First-principles data

With HSE06, we obtain for NbHfMgLiO6 (R3) a calculated band gap of 5.38 eV.
With the RPA on formation and cohesion (on r2SCAN's orbitals), we obtain for Hf3O (R-3c) a RPA formation energy of -1.41 eV atom⁻¹ and a cohesive energy in the random-phase approximation of 6.79 eV atom⁻¹.
Calculations on Fe2Ni3Mg6O12 (C2/m) with r2SCAN+U yield a bulk modulus of 169 GPa.
Calculations on TaTi2O6 (C2/m) with r2SCAN+U yield a rigidity modulus of 137 GPa and a Young's modulus E of 347 GPa.
With r2SCAN, we obtain for Rh2CoSe4 (Fd-3m) a mean atomic volume of 19.7 Å^3/atom.
Calculations on TiRhS3 (R-3) with r2SCAN+rVV10 yield a ρ_calc of 4.78 g/cc, an energy relative to the most stable decomposition products of 73 meV atom⁻¹, a cohesive energy (E_coh) of 5.09 eV atom⁻¹ and a Fermi-level density of states of 0.34 per eV per atom.
Calculations on VPd5Cu2 (P4/mmm) with r2SCAN yield a rigidity modulus of 67 GPa and a Young's modulus E of 180 GPa.
With r2SCAN, we obtain for FeMn2V3 (Cmmm) a bulk modulus of 100 GPa.
With r2SCAN, we obtain for AlGaInMnO6 (Pna21) an energy gain of the lowest magnetic state found (collinear or noncollinear) over the trial's own order of 0.5 meV per magnetic atom, an energy lowering due to spin noncollinearity with the structure frozen of 0.0 meV per magnetic atom, an E(lowest collinear) − E(noncollinear) of 0.0 meV per magnetic atom, an energy gain of noncoplanar order over the lowest coplanar or collinear state of 0.0 meV per magnetic atom, a stabilisation of the most favourable collinear or non-collinear magnetic structure with respect to FM of 12 meV per magnetic atom and a magnetisation with non-collinear order allowed of 0.00 T.
With r2SCAN, we obtain for Y2Sr3Si3 (Fmm2) a mean atomic volume of 29.1 Å^3/atom.
Calculations on Cu2Rb3O5 (Cmcm) with r2SCANh yield a calculated min. direct gap of 2.26 eV, a ρ_calc of 3.58 g/cc and an energy relative to the most stable decomposition products of 136 meV atom⁻¹.
With r2SCAN+U, we obtain for RuV2O6 (Pbcn) a ρ_calc of 5.52 g/cc, an energy relative to the most stable decomposition products of 40 meV atom⁻¹ and a Fermi-level density of states of 0.17 per eV per atom.
Calculations on HfLaO (P4/nmm) with r2SCAN yield a ρ_calc of 8.29 g/cc, an energy relative to the most stable decomposition products of 251 meV atom⁻¹, a cohesive energy (E_coh) of 6.17 eV atom⁻¹ and a Fermi-level density of states of 0.41 per eV per atom.
Calculations on Li4O (P21/m) with r2SCAN yield a ρ_calc of 1.06 g/cc, an energy relative to the most stable decomposition products of 24 meV atom⁻¹, a cohesive energy (E_coh) of 3.00 eV atom⁻¹ and a Fermi-level density of states of 0.20 per eV per atom.
With r2SCAN, we obtain for CoFeTb2Si2 (Pmn21) a maximum spin polarization of the current over all directions of 9 %, a maximum altermagnetic spin splitting of 0.22 eV, an avg. altermagnetic splitting ΔE_avg of 0.034 eV and an E(lowest non-altermagnetic order) − E(lowest altermagnetic order) of 1.7 meV per magnetic atom.
With r2SCAN, we obtain for V2Sc2Ba3As2O5 (I4/mmm) a maximum atomic magnetic moment μ_max of 1.76 Bohr magnetons, a saturation magnetic polarisation Js of 0.00 T and an energy by which FM order is favored over the best competing order of -78 meV per magnetic atom.